Computed values

* Ga4As3P [P-43m], (100) surface, ending in half a plane of Ga over 2 As, from the bulk band edges: HSE06 hybrid DFT EA 3.30 eV